Calculated properties

a-InGaZnO (In:Ga:Zn = 2:1:2), O atom (bonded to 2 In and 1 Ga; to 1 In, 1 Ga and 1 Zn without the defect; 2.58 Å from the defect) at an O vacancy with one H 2.2 Å away (charge -1; as H on metal; the missing O was bonded to 2 In and 1 Zn; the metals nearest to the vacant site are Zn at 1.7 Å, In at 2.0 Å, In at 2.4 Å, Zn at 2.9 Å and Ga at 3.5 Å) | LAK on r2SCAN geometries (remark: such values missed their lab check; a learned potential made the glass; metals trap two of the electrons, and in HSE06 such forms are almost never as stable as charge +1) | nuclear quadrupole coupling constant C_Q of ¹⁷O: 4.67 MHz
monoclinic HfO2 (No. 14), Ca substituting for Hf adjacent to Ti substituting for Hf, charge -1, spin 1/2, about C1 symmetry, nucleus: Hf with 7 O at 2.04 to 2.21 Å, 2.17 Å from the atom with the most spin | HSE06 (remark: this charge is never the stable one; the isotropic part lacks core polarization) | hafnium-177 hyperfine interaction tensor eigenvalue closest to zero: -9.93 MHz | ¹⁷⁷Hf HFC principal value A_ii (second largest in magnitude): -10.1 MHz | largest-magnitude principal value of the ¹⁷⁷Hf hyperfine tensor: -11.6 MHz